PBEsol on HSE06 geometries gives W_Ga in β-gallium(III) oxide (charge 0, spin 3/2, on the Ga site with 6 O at a mean 2.00 Å, about Cs symmetry, nucleus: O with 2 Ga at 1.82 Å and 1 W at 2.07 Å, 2.07 Å from the atom with the most spin) an isotropic ¹⁷O hyperfine coupling a of -1.85 MHz, an axial ¹⁷O hyperfine coupling b (A∥ = a + 2b) of -1.12 MHz, a quadrupole coupling eQVzz/h of ¹⁷O of 5.43 MHz and a net spin on the atom (in its Voronoi cell) of 0.099 electrons.

DD-PBE0 on HSE06 geometries predicts that the Si_Al–Zr_Al pair in α-aluminum oxide (charge -1, spin 1/2, about C1 symmetry, nucleus: O with 1 Si at 1.75 Å and 3 Al at 1.87 to 2.13 Å, 3.58 Å from the atom with the most spin) (remark: this charge is never the stable one) has an isotropic ¹⁷O hyperfine coupling a of -8.01 MHz, an axial ¹⁷O hyperfine coupling b (A∥ = a + 2b) of -0.98 MHz, a quadrupole coupling eQVzz/h of ¹⁷O of 2.84 MHz and a net spin on the atom (in its Voronoi cell) of 0.007 electrons.